Calculated properties

6.25 cat.% Y-doped ZrO$_2$ in the m-phase (P21/c) with 1.56% of its O sites vacant for charge balance and the dopants progressively filling adjoining cation layers perpendicular to the b direction of the ferroelectric cell, fully relaxed Zr$_{30}$Y$_2$O$_{63}$ supercell by r2SCAN+rVV10 -> shortest pseudocubic lattice parameter 5.151 Å, intermediate pseudocubic lattice constant 5.240 Å, max(a$_{pc}$, b$_{pc}$, c$_{pc}$) 5.311 Å
tetragonal (P42/nmc) phase of ZrO$_2$ doped with Ba on 3.12% of cation sites, with 1.56% of the O sites vacant for charge compensation, fully relaxed, single Zr$_{31}$BaO$_{63}$ SQS by LDA (remark: not checked against measurements) -> shortest pseudocubic lattice parameter 5.056 Å, intermediate pseudocubic lattice constant 5.056 Å, max(a$_{pc}$, b$_{pc}$, c$_{pc}$) 5.128 Å
ZrO$_2$ in the antipolar Pbca structure with a cation-site Ge doping level of 6.25%, in-plane cell vectors of the polar phase's (001) plane scaled by +3% biaxial strain, own orientation of lowest energy, one special quasi-random Zr$_{30}$Ge$_2$O$_{64}$ cell by PBEsol (remark: not checked against measurements) -> shortest pseudocubic lattice parameter 4.885 Å, intermediate pseudocubic lattice constant 5.184 Å, max(a$_{pc}$, b$_{pc}$, c$_{pc}$) 5.437 Å
m-phase HfO$_2$ (P21/c) containing indium at 12.5% and tantalum at 12.5% of all cations, fully relaxed, single Hf$_{24}$In$_4$Ta$_4$O$_{64}$ SQS by HSE06 (remark: not checked against measurements) -> shortest pseudocubic lattice parameter 5.120 Å, intermediate pseudocubic lattice constant 5.160 Å, max(a$_{pc}$, b$_{pc}$, c$_{pc}$) 5.307 Å
tetragonal (P42/nmc) ZrO2 with Zn on 9.38% of the cation sites and compensating vacancies on 4.69% of the O sites, stress-free, one quasi-random Zr29Zn3O61 cell by PBEsol (remark: not checked against measurements; the tetragonal cell is distorted, and is tetragonal only on average) -> shortest pseudocubic lattice parameter 5.087 Å, intermediate pseudocubic lattice constant 5.104 Å, max(a$_{pc}$, b$_{pc}$, c$_{pc}$) 5.123 Å
HfO$_2$ in the antipolar Pbca structure with a cation-site Ti doping level of 18.8%, fully relaxed, single Hf$_{26}$Ti$_6$O$_{64}$ SQS by r2SCAN (remark: not checked against measurements) -> shortest pseudocubic lattice parameter 4.949 Å, intermediate pseudocubic lattice constant 5.018 Å, max(a$_{pc}$, b$_{pc}$, c$_{pc}$) 5.181 Å
Hf$_{0.5}$Zr$_{0.5}$O$_2$ in the antipolar Pbca structure with a cation-site Ce doping level of 3.12%, fully relaxed, single Zr$_{16}$Hf$_{15}$CeO$_{64}$ SQS by r2SCAN+rVV10 -> shortest pseudocubic lattice parameter 5.028 Å, intermediate pseudocubic lattice constant 5.079 Å, max(a$_{pc}$, b$_{pc}$, c$_{pc}$) 5.249 Å
tetragonal (P42/nmc) phase of ZrO$_2$ doped with Cr on 12.5% of cation sites, with 3.12% of the O sites vacant for charge compensation, fully relaxed, single Zr$_{28}$Cr$_4$O$_{62}$ SQS by r2SCAN+rVV10 (remark: not checked against measurements; the tetragonal cell is distorted, and is tetragonal only on average) -> shortest pseudocubic lattice parameter 5.057 Å, intermediate pseudocubic lattice constant 5.095 Å, max(a$_{pc}$, b$_{pc}$, c$_{pc}$) 5.130 Å
monoclinic P21/c ZrO$_2$ doped with 6.25% Ti on the cation sites, in-plane cell vectors of the polar phase's (001) plane scaled by 0% biaxial strain, own orientation of lowest energy, one special quasi-random Zr$_{30}$Ti$_2$O$_{64}$ cell by PBEsol (remark: not checked against measurements) -> shortest pseudocubic lattice parameter 5.030 Å, intermediate pseudocubic lattice constant 5.249 Å, max(a$_{pc}$, b$_{pc}$, c$_{pc}$) 5.266 Å
m-phase HfO$_2$ (P21/c) containing silicon at 6.25% and cerium at 6.25% of all cations, fully relaxed, single Hf$_{28}$Si$_2$Ce$_2$O$_{64}$ SQS by PBEsol (remark: not checked against measurements) -> shortest pseudocubic lattice parameter 5.115 Å, intermediate pseudocubic lattice constant 5.133 Å, max(a$_{pc}$, b$_{pc}$, c$_{pc}$) 5.349 Å
tetragonal (P42/nmc) phase of Hf$_{0.5}$Zr$_{0.5}$O$_2$ doped with Ca on 6.25% of cation sites, with 3.12% of the O sites vacant for charge compensation, in-plane cell vectors of the polar phase's (111) plane scaled by +2% biaxial strain, own orientation of lowest energy, one special quasi-random Hf$_{15}$Zr$_{15}$Ca$_2$O$_{62}$ cell by LDA (remark: not checked against measurements; the tetragonal cell is distorted, and is tetragonal only on average) -> shortest pseudocubic lattice parameter 5.069 Å, intermediate pseudocubic lattice constant 5.075 Å, max(a$_{pc}$, b$_{pc}$, c$_{pc}$) 5.152 Å
antipolar orthorhombic (Pbca) Hf0.5Zr0.5O2 with Gd on 6.25% of the cation sites and compensating vacancies on 1.56% of the O sites, clamped to the polar phase's (001) plane at -2% biaxial strain, in its own lowest orientation, one quasi-random Hf15Zr15Gd2O63 cell by PBEsol (remark: not checked against measurements) -> shortest pseudocubic lattice parameter 4.951 Å, intermediate pseudocubic lattice constant 5.154 Å, max(a$_{pc}$, b$_{pc}$, c$_{pc}$) 5.261 Å
tetragonal (P42/nmc) ZrO$_2$:Y,F with Y at a cation-site fraction of 3.12% and F at an anion-site fraction of 1.56%, fully relaxed, single Zr$_{31}$YO$_{63}$F SQS by r2SCAN+rVV10 (remark: not checked against measurements) -> shortest pseudocubic lattice parameter 5.092 Å, intermediate pseudocubic lattice constant 5.092 Å, max(a$_{pc}$, b$_{pc}$, c$_{pc}$) 5.208 Å
magnesium and tungsten co-doped tetragonal-phase ZrO$_2$ (P42/nmc), at 3.12% and 3.12% of cation sites, respectively, fully relaxed, single Zr$_{30}$MgWO$_{64}$ SQS by r2SCAN (remark: not checked against measurements) -> shortest pseudocubic lattice parameter 5.091 Å, intermediate pseudocubic lattice constant 5.093 Å, max(a$_{pc}$, b$_{pc}$, c$_{pc}$) 5.251 Å
tetragonal (P42/nmc) ZrO2 with Y on 12.5% of the cation sites and compensating vacancies on 3.12% of the O sites, with the dopants filling adjacent cation planes in turn, normal to the polar phase's c axis, stress-free, Zr28Y4O62 cell by r2SCAN+rVV10 -> shortest pseudocubic lattice parameter 5.128 Å, intermediate pseudocubic lattice constant 5.142 Å, max(a$_{pc}$, b$_{pc}$, c$_{pc}$) 5.153 Å
Hf$_{0.5}$Zr$_{0.5}$O$_2$:Gd (18.8 cat%) in the monoclinic P21/c phase with compensating V_O on 4.69% of sites, fully relaxed, single Hf$_{13}$Zr$_{13}$Gd$_6$O$_{61}$ SQS by PBEsol (remark: not checked against measurements) -> shortest pseudocubic lattice parameter 5.196 Å, intermediate pseudocubic lattice constant 5.223 Å, max(a$_{pc}$, b$_{pc}$, c$_{pc}$) 5.333 Å
antipolar orthorhombic Pbca ZrO$_2$ with a cobalt cation fraction of 9.38% and a compensating oxygen-vacancy concentration of 4.69% of O sites, fully relaxed, single Zr$_{29}$Co$_3$O$_{61}$ SQS by LDA (remark: not checked against measurements; a structure wasn't relaxed in its final electronic state) -> shortest pseudocubic lattice parameter 4.991 Å, intermediate pseudocubic lattice constant 5.048 Å, max(a$_{pc}$, b$_{pc}$, c$_{pc}$) 5.154 Å
tetragonal (P42/nmc) HfO2 with Cd on 3.12% of the cation sites and compensating vacancies on 1.56% of the O sites, stress-free, one quasi-random Hf31CdO63 cell by r2SCAN (remark: not checked against measurements; the tetragonal cell is distorted, and is tetragonal only on average; the atoms moved further after the cell was relaxed, which leaves some stress) -> shortest pseudocubic lattice parameter 5.074 Å, intermediate pseudocubic lattice constant 5.074 Å, max(a$_{pc}$, b$_{pc}$, c$_{pc}$) 5.199 Å
tetragonal (P42/nmc) HfO2 with Mo on 6.25% of the cation sites and compensating vacancies on 3.12% of the cation sites, stress-free, one quasi-random Hf29Mo2O64 cell by PBEsol (remark: not checked against measurements; the tetragonal cell is distorted, and is tetragonal only on average) -> shortest pseudocubic lattice parameter 5.044 Å, intermediate pseudocubic lattice constant 5.068 Å, max(a$_{pc}$, b$_{pc}$, c$_{pc}$) 5.192 Å
monoclinic (P21/c) ZrO2 with Ti on 12.5% of the cation sites, clamped to the polar phase's (001) plane at -2% biaxial strain, in its own lowest orientation, one quasi-random Zr28Ti4O64 cell by r2SCAN (remark: not checked against measurements) -> shortest pseudocubic lattice parameter 4.929 Å, intermediate pseudocubic lattice constant 5.189 Å, max(a$_{pc}$, b$_{pc}$, c$_{pc}$) 5.339 Å
tetragonal (P42/nmc) ZrO2 with Ca on 3.12% of the cation sites and compensating vacancies on 1.56% of the O sites, clamped to the polar phase's (111) plane at -2% biaxial strain, in its own lowest orientation, one quasi-random Zr31CaO63 cell by PBEsol (remark: not checked against measurements) -> shortest pseudocubic lattice parameter 5.067 Å, intermediate pseudocubic lattice constant 5.067 Å, max(a$_{pc}$, b$_{pc}$, c$_{pc}$) 5.173 Å
antipolar orthorhombic (Pbca) ZrO2 with Si on 6.25% of the cation sites, clamped to the polar phase's (111) plane at +2% biaxial strain, in its own lowest orientation, one quasi-random Zr30Si2O64 cell by r2SCAN (remark: not checked against measurements) -> shortest pseudocubic lattice parameter 5.099 Å, intermediate pseudocubic lattice constant 5.128 Å, max(a$_{pc}$, b$_{pc}$, c$_{pc}$) 5.286 Å
gadolinium and tantalum co-doped tetragonal-phase Hf$_{0.5}$Zr$_{0.5}$O$_2$ (P42/nmc), at 6.25% and 6.25% of cation sites, respectively, fully relaxed, single Hf$_{14}$Zr$_{14}$Gd$_2$Ta$_2$O$_{64}$ SQS by r2SCAN+rVV10 (remark: not checked against measurements) -> shortest pseudocubic lattice parameter 5.081 Å, intermediate pseudocubic lattice constant 5.090 Å, max(a$_{pc}$, b$_{pc}$, c$_{pc}$) 5.203 Å
tetragonal (P42/nmc) phase of Hf$_{0.5}$Zr$_{0.5}$O$_2$ doped with Y on 6.25% of cation sites, with 1.56% of the O sites vacant for charge compensation, in-plane cell vectors of the polar phase's (111) plane scaled by +3% biaxial strain, own orientation of lowest energy, one special quasi-random Hf$_{15}$Zr$_{15}$Y$_2$O$_{63}$ cell by r2SCAN+rVV10 (remark: not checked against measurements; the tetragonal cell is distorted, and is tetragonal only on average) -> shortest pseudocubic lattice parameter 5.130 Å, intermediate pseudocubic lattice constant 5.138 Å, max(a$_{pc}$, b$_{pc}$, c$_{pc}$) 5.252 Å